First-principles data

Q: What does AMSET (on r²SCAN's bands) give for BaSi4O9 (space group P321)?
A: The μ_e in the photodiode is 14.5 cm2/V·s and the mobility μ_p of holes in the photodiode material is 1.9 cm2/V·s.

Q: What does AMSET (on r²SCAN's bands) give for orthorhombic ZnGeN2 (wavelength: 355, thickness: 2000, diameter: 50, bias: 3, gap: HSE06, bands: semilocal, shift: 0.12) (remark: with an input set by hand)?
A: The μ_e in the photodiode is 951.6 cm2/V·s and the mobility μ_p of holes in the photodiode material is 50.6 cm2/V·s.

Q: What does AMSET (on r²SCAN's bands) give for TlSb3S5 (space group P21/c)?
A: The μ_e in the photodiode is 8.6 cm2/V·s and the mobility μ_p of holes in the photodiode material is 6.6 cm2/V·s.

Task: estimate the AMSET (on HSE06's bands) result for Tl2CdSiTe4 (space group I-42m).
Answer: μ_e in the photodiode 20.9 cm2/V·s and mobility μ_p of holes in the photodiode material 25.4 cm2/V·s

Task: estimate the AMSET (on r²SCAN's bands) result for BaGeTeO6 (space group P312) (wavelength: 355, thickness: 2000, diameter: 50, bias: 3, gap: HSE06, bands: semilocal).
Answer: μ_e in the photodiode 25.2 cm2/V·s and mobility μ_p of holes in the photodiode material 1.6 cm2/V·s

Q: What does AMSET (on r²SCAN's bands) give for Ca3SbN (space group P63/mmc) (wavelength: 980, thickness: 1500, diameter: 30, bias: 3, gap: HSE06, bands: semilocal)?
A: The μ_e in the photodiode is 44.1 cm2/V·s and the mobility μ_p of holes in the photodiode material is 123.7 cm2/V·s.

Q: What does AMSET (on r²SCAN's bands) give for KNbCl6 (space group C2/c)?
A: The μ_e in the photodiode is 0.8 cm2/V·s and the mobility μ_p of holes in the photodiode material is 0.4 cm2/V·s.

Q: What does AMSET (on HSE06's bands) give for Tl2Cu2SnTe4 (space group Fmm2) (wavelength: 630, thickness: 500, diameter: 5, bias: 0, gap: HSE06, bands: hse06)?
A: The μ_e in the photodiode is 118.4 cm2/V·s and the mobility μ_p of holes in the photodiode material is 32.8 cm2/V·s.

Task: estimate the AMSET (on r²SCAN's bands) result for alpha-quartz-type GaAsO4 (space group P3121).
Answer: μ_e in the photodiode 49.7 cm2/V·s and mobility μ_p of holes in the photodiode material 1.2 cm2/V·s

Task: estimate the AMSET (on HSE06's bands) result for SnIrSe (space group P21/c) (wavelength: 850, thickness: 800, diameter: 10, bias: 2.8, gap: HSE06, bands: hse06, shift: 0.19) (remark: with an input set by hand).
Answer: μ_e in the photodiode 16.1 cm2/V·s and mobility μ_p of holes in the photodiode material 262.7 cm2/V·s

Task: estimate the AMSET (on r²SCAN's bands) result for Sr2LaSbO6 (space group P21/c).
Answer: μ_e in the photodiode 22.4 cm2/V·s and mobility μ_p of holes in the photodiode material 1.6 cm2/V·s

Task: estimate the AMSET (on r²SCAN's bands) result for monoclinic Cu2SiS3 (space group Cc).
Answer: μ_e in the photodiode 473.6 cm2/V·s and mobility μ_p of holes in the photodiode material 39.1 cm2/V·s